## RbAg2IrCl8 (P-1)
r²SCAN+rVV10 results
states at the Fermi level: 0.44 per eV per atom

## Cr2VTe4 (Cm)
r²SCAN results
magnetic moment: 1.3 μB per atom

## Nb4GeC2P (P-6m2)
r²SCAN results
volume: 14 Å³ per atom

## CaZn2AlSi (Imm2)
r²SCAN results
resistivity times mean free path along worst axis: 50.5 ×10⁻¹⁶ Ω m²

## BaGaSn3 (I4mm)
r²SCAN results
field gradient Vzz (Ba): -3.70 ×10²¹ V/m²
field gradient's asymmetry (Ba): 0.00
quadrupole coupling size (Ba): 21.1 MHz
highest NQR line (Ba): 10.6 MHz
field gradient Vzz (Ga): -1.63 ×10²¹ V/m²
field gradient's asymmetry (Ga): 0.00

## MnCr2V3(PO4)6 (P1)
r²SCAN+U results
energy above hull: 72 meV/atom
density: 3.45 g/cm³

## Cr2Co5Ir (Amm2)
r²SCAN results
sizes of spin moments (with spin-orbit coupling, Ir): 0.46 μB
net spin moment (with spin-orbit coupling): 2.25 μB per formula unit

## Y6AuSe5 (C2/m)
r²SCAN results
colour CIELAB (L*): 70
colour CIELAB (a*): 2
colour CIELAB (b*): 20
colour CIELAB (C*): 20

## Yb2Cr2C3 (C2/m)
r²SCAN results
mean Bader basin volume (Yb): 15.1 Å³
mean Bader basin volume (Cr): 10.3 Å³
mean Bader basin volume (C): 14.2 Å³

## BeNH (beryllium imide) (P4/nmm)
r²SCAN+rVV10 results
electron effective mass: 0.51 electron masses

## La2Rh3CuAs4 (P-4m2)
r²SCAN results
mean Bader basin volume (La): 21.0 Å³
mean Bader basin volume (Rh): 18.5 Å³
mean Bader basin volume (Cu): 13.8 Å³
mean Bader basin volume (As): 18.8 Å³

## C18H4CuF10N2O4 (P-1)
r²SCAN+rVV10 results
elastic constant (C44): 7.4 GPa
elastic constant (C55): 11.4 GPa
elastic constant (C66): 5.2 GPa
elastic constant (C14): 0.5 GPa
elastic constant (C15): -4.7 GPa
elastic constant (C16): -3.4 GPa

## Sc6Zn2CN (Fm-3m)
r²SCAN results
electrons per atom (filled shells, N 2p): 4.3
band centre from the Fermi level (filled shells, N 2p): -4.11 eV

## AgCd2TeO6 (P1)
r²SCAN results
electron mass (at 18° from [1−10]): 4.4 m_e
electron mass (at 20° from [110]): 5.6 m_e

## Pt7Zn3 (C2/m)
r²SCAN results
states at Fermi level with spin-orbit coupling: 0.66 per eV per atom
cohesive energy with spin-orbit coupling: 4.43 eV/atom

## ordered Ta0.5Nb0.5O2 (C2/m)
r²SCAN shifted to the HSE06 gap results
refractive index at long wavelengths: 2.87
electronic permittivity: 8.24
refractive index at 589 nm: 2.62
birefringence at long wavelengths: 0.465
birefringence at 589 nm: 1.519
onset of direct absorption at 1 per μm: 1.15 eV